Simulation summary

LuThAl6 (P-6m2), neutral N interstitial, 24-atom cell by r2SCAN -> maximum displacement of a host atom from its unrelaxed position 0.155 Å
HfNbW2C3 (R3m), neutral C interstitial, 28-atom cell by r2SCAN -> maximum displacement of a host atom from its unrelaxed position 0.148 Å
γ-TiCu (P4/nmm), neutral Ti-on-Cu antisite, 32-atom cell by PBE -> maximum displacement of a host atom from its unrelaxed position 0.105 Å
ilmenite-type MnNiO₃, Oᵢ (q = 0) center, 40-atom supercell by r2SCAN -> maximum displacement of a host atom from its unrelaxed position 0.682 Å
zinc-blende scandium mononitride, Liᵢ (q = 0) center, 32-atom supercell by PBE -> maximum displacement of a host atom from its unrelaxed position 0.112 Å
HgSnNP (P3m1), neutral Sn interstitial, 36-atom cell by PBE -> maximum displacement of a host atom from its unrelaxed position 1.474 Å
gallium(III) nitride, Nᵢ (q = 0) center, 36-atom supercell by PBE -> maximum displacement of a host atom from its unrelaxed position 0.656 Å
ordered PbMo₀.₅W₀.₅O₄ (I-4), Hᵢ (q = 0) center, 24-atom supercell by PBEsol -> maximum displacement of a host atom from its unrelaxed position 0.516 Å
delafossite silver gallium oxide (R-3m), Oᵢ (q = 0) center, 28-atom supercell by PBEsol -> maximum displacement of a host atom from its unrelaxed position 0.305 Å
ordered Cd₀.₇₅Zn₀.₂₅S (P1), Liᵢ (q = 0) center, 32-atom supercell by LDA -> maximum displacement of a host atom from its unrelaxed position 0.141 Å
zinc tin antimonide (I-42d), Sbᵢ (q = 0) center, 32-atom supercell by PBEsol -> maximum displacement of a host atom from its unrelaxed position 1.879 Å
ordered Hf₀.₅Zr₀.₅O₂ (P-4m2), Vac_O (q = 0) center (next to 2 Hf), 24-atom supercell by PBE -> maximum displacement of a host atom from its unrelaxed position 0.085 Å
ordered GaTe₀.₅Se₀.₅ (P6₃mc), Gaᵢ (q = 0) center, 32-atom supercell by PBE+D3(BJ) -> maximum displacement of a host atom from its unrelaxed position 0.224 Å
hexagonal Ta5Si3 (P63/mcm), neutral N interstitial, 32-atom cell by r2SCAN -> maximum displacement of a host atom from its unrelaxed position 0.072 Å
ordered Hf₀.₅Zr₀.₅SiO₄ (Pm), Vac_O (q = 0) center (site 4 of 8), 24-atom supercell by PBE -> maximum displacement of a host atom from its unrelaxed position 0.377 Å
ordered In₀.₅Ga₀.₅Se₀.₇₅Te₀.₂₅ (R3m), Gaᵢ (q = 0) center, 32-atom supercell by r²SCAN+D3(BJ) -> maximum displacement of a host atom from its unrelaxed position 0.320 Å